Calculated properties

| compound | system | functional | remark | Gibbs free energy change from the separated reactants to the product complex at 25 °C [kJ mol⁻¹] |
|---|---|---|---|---|
| aqueous-phase reaction of OH⁻ with Ge(GeH$_{3}$)(OH)$_{2}$-GeH$_{3}$ (Ge cluster model) that breaks the Ge-Ge bond | 2 extra explicit H2O, [etchant] = 1 M, associative pathway | r²SCAN-D4/SMD//B3LYP-D4 | this method missed its lab check | -13.4 |
| reaction of Si(NHSiH$_{3}$)(OH)$_{2}$-NHSiH$_{3}$ (cluster model of silicon nitride) with HO$_{2}$⁻ in water that cleaves the Si-N bond of the cluster while leaving the O-O bond of HO$_{2}$⁻ intact | 3 extra explicit H2O, [etchant] = 1 M, associative pathway | PBE0-D3(BJ)/SMD//B3LYP-D4 | this method missed its lab check | -24.2 |
| Si-N bond breaking by H$_{3}$PO$_{4}$(aq) plus H$_{3}$O⁺(aq) in SiCN modeled as a Si(CH$_{3}$)(NH$_{2}$)$_{2}$-NHSiH$_{3}$ cluster | associative route in 1 M pre-associated etchant with 3 extra explicit solvent waters | ωB97M-V/SMD//B3LYP-D4 | this method missed its lab check | -81.4 |
| attack of H$_{2}$O$_{2}$ on the oxidized zirconium nitride surface model ZrF$_{3}$-NH$_{2}$ in water that cleaves Zr–N and leaves O–O intact | plus 3 explicit H2O, etchant conc. 1 M, route beginning with attachment of the incoming group to the metal | LC-ωPBE-D3(BJ)/SMD//B3LYP-D4 | this method missed its lab check; includes the metal's uptake of water; the metal may hold too few waters | -160.9 |
| rupture of the Al–O linkage of Al(OH)$_{2}$(H$_{2}$O)–OSi(OH)$_{3}$ (a molecular model of aluminum silicate) on reaction with HF in water | plus 3 explicit H2O, etchant conc. 1 M, route beginning with attachment of the incoming group to the metal | LC-ωPBE-D3(BJ)/SMD//B3LYP-D4 | this method missed its lab check; includes the metal's uptake of water; the metal may hold too few waters; forms with a further bridge, which can be much lower, were left out | -31.2 |
| the aqueous cleavage of the Si-O bond of SiF3-OSiH3 (a cluster model of SiO2) by HF2⁻ | 4 further explicit waters, etchant at 1 mol/L, associative path | ωB97M-V/SMD//B3LYP-D4 | this method missed its lab check | -45.9 |
| hydrolytic cleavage of the silicon–germanium bond of the SiGe model compound Si(OH)$_{3}$-GeH$_{3}$ facilitated by aqueous H$_{3}$PO$_{4}$ | 3 extra explicit H2O, [etchant] = 1 M, associative pathway | ωB97M-V/C-PCM//B3LYP-D4 | this method missed its lab check | -60.0 |
| aqueous cleavage of the Si-O bond of SiF-O at a corner of the prism Si6O9, on the edge between its two triangles, whose other corners bear H (a cluster model of SiO2) by water (helped by H3PO4) | 3 extra explicit H2O, [etchant] = 1 M, associative pathway | r²SCAN-D4/SMD//B3LYP-D4 | this method missed its lab check | 8.6 |
| the aqueous cleavage of the Hf-O bond of Hf(OH)3-OHf(OH)3 (a cluster model of HfO2) by HF | 1 further explicit water, etchant at 1 mol/L, a path on which the metal first binds the new group | ωB97M-V/C-PCM//B3LYP-D4 | this method missed its lab check; includes the metal's uptake of water; the metal may hold too few waters; forms with a further bridge, which can be much lower, were left out | -39.5 |
| the aqueous cleavage of the Si-O bond of Si(OH)3-OB(OH)2 (a cluster model of borosilicate glass) by water (helped by H3PO4) | 3 further explicit waters, etchant at 1 mol/L, associative path | r²SCAN-D4/SMD//B3LYP-D4 | this method missed its lab check | 11.6 |
| aqueous cleavage of the Ge-Si bond of Ge(OH)2-Si on an edge of a ten-atom cage cut from silicon and capped with H, as on a (100) face, with Si elsewhere (a cluster model of SiGe) by HF2⁻ | 3 extra explicit H2O, [etchant] = 1 M, associative pathway | r²SCAN-D4/SMD//B3LYP-D4 | this method missed its lab check | 3.7 |
| aqueous cleavage of the Zn-O bond of Zn(OH)(H2O)2-OIn(OH)2(H2O) (a cluster model of an oxide of In, Ga, Zn or Sn, such as IGZO or ITO) by H2O2 (keeping its O-O bond) | plus 3 explicit H2O, etchant conc. 1 M, route beginning with attachment of the incoming group to the metal | LC-ωPBE-D3(BJ)/SMD//B3LYP-D4 | this method missed its lab check; includes the metal's uptake of water; the metal may hold too few waters; forms with a further bridge, which can be much lower, were left out | 8.1 |
| cleavage of the SiF-Si backbond by NH$_{2}$O⁻ in water at a corner of the H-capped Si10 cage model of Si(111) | 3 extra explicit H2O, [etchant] = 1 M, associative pathway | ωB97M-V/C-PCM//B3LYP-D4 | this method missed its lab check | -128.1 |
| B-O bond-breaking reaction in wet etching of borosilicate glass (modeled as a B(OH)$_{2}$-OSi(OH)$_{3}$ cluster) by aqueous HCl | associative route in 1 M pre-associated etchant with 3 extra explicit solvent waters | ωB97M-V/C-PCM//B3LYP-D4 | this method missed its lab check | 54.8 |
| aqueous cleavage of the Si-Si bond of Si(OH)3-SiH2PH2 (a cluster model of phosphorus-doped silicon) by HF | 3 extra explicit H2O, [etchant] = 1 M, associative pathway | LC-ωPBE-D3(BJ)/SMD//B3LYP-D4 | this method missed its lab check | -95.1 |
| aqueous cleavage of the Ga-O bond of Ga(OH)2(H2O)-OSn(OH)3 (a cluster model of an oxide of In, Ga, Zn or Sn, such as IGZO or ITO) by oxalic acid | plus 3 explicit H2O, etchant conc. 1 M, route beginning with attachment of the incoming group to the metal | PBE0-D3(BJ)/SMD//B3LYP-D4 | this method missed its lab check; includes the metal's uptake of water; the metal may hold too few waters; forms with a further bridge, which can be much lower, were left out | -105.7 |